Computed values

LDA gives trigonal ZnGeN2 (zinc germanium dinitride) in P3m1, #156 (uniaxial [11-20] strain of +1.6%) a frequency of the lowest Γ-point optical mode (negative values denote imaginary frequencies) of 118.5 cm-1.
GGA-PBEsol predicts that tetragonal ordered Hf0.5Zr0.5S2 in P-4m2, #115 has a frequency of the lowest Γ-point optical mode (negative values denote imaginary frequencies) of -58.82 cm-1.
PET-MAD-S 1.6 (machine-learned potential) predicts that InBNP in Cm has a frequency of the lowest Γ-point optical mode (negative values denote imaginary frequencies) of 49.36 cm-1.
PET-MAD-S 1.6 (machine-learned potential) predicts that hexagonal C2SiTi in P63mc, #186 ((0001) biaxial strain, ε = -1.5%) has a frequency of the lowest Γ-point optical mode (negative values denote imaginary frequencies) of 116.0 cm-1.
vdW-DF-cx gives trigonal CrS2Se2W in P3m1, #156 a frequency of the lowest Γ-point optical mode (negative values denote imaginary frequencies) of 32.42 cm-1.
CHGNet 0.3.0 (machine-learned potential) gives hexagonal trilithium phosphide in P63/mmc, #194 (+3% biaxial strain parallel to (0001), zero out-of-plane strain) a frequency of the lowest Γ-point optical mode (negative values denote imaginary frequencies) of 124.8 cm-1.
GGA-PBE predicts that rhombohedral AlBiO6ScY in R3, #146 has a frequency of the lowest Γ-point optical mode (negative values denote imaginary frequencies) of 110.9 cm-1.
MACE-MPA-0+D3(BJ) (machine-learned potential) predicts that hexagonal MoSSe in P63mc, #186 ((0001) biaxial strain, ε = +0.8%) has a frequency of the lowest Γ-point optical mode (negative values denote imaginary frequencies) of 23.51 cm-1.
MACE-MPA-0 (machine-learned potential) predicts that orthorhombic Hf3O8V in Amm2, #38 has a frequency of the lowest Γ-point optical mode (negative values denote imaginary frequencies) of -189.9 cm-1.
MACE-MPA-0 (machine-learned potential) predicts that GaAlNP in Cm has a frequency of the lowest Γ-point optical mode (negative values denote imaginary frequencies) of 77.89 cm-1.
GFN1-xTB (tight binding) gives h-boron nitride in P63/mmc, #194 (uniaxial [11-20] strain of -0.8%) a frequency of the lowest Γ-point optical mode (negative values denote imaginary frequencies) of 18.26 cm-1.
PET-OMAD-S (machine-learned potential) gives La2Rh2Li in P4/mbm a frequency of the lowest Γ-point optical mode (negative values denote imaginary frequencies) of 25.05 cm-1.
PET-OMAD-S (machine-learned potential) gives trigonal Cd2HgS3 in P3m1, #156 ((0001) biaxial strain, ε = +2%) a frequency of the lowest Γ-point optical mode (negative values denote imaginary frequencies) of 26.33 cm-1.
rigid-ion Morse (force field) gives orthorhombic O8Si2SnTi in Pmmm, #47 a frequency of the lowest Γ-point optical mode (negative values denote imaginary frequencies) of -201.9 cm-1.
GGA-PBE gives wurtzite cadmium monoxide ((11-20) biaxial strain, ε = +3%) a frequency of the lowest Γ-point optical mode (negative values denote imaginary frequencies) of 57.30 cm-1.
PET-MAD-S 1.6 (machine-learned potential) predicts that Ge5C7 in Cm has a frequency of the lowest Γ-point optical mode (negative values denote imaginary frequencies) of 54.18 cm-1.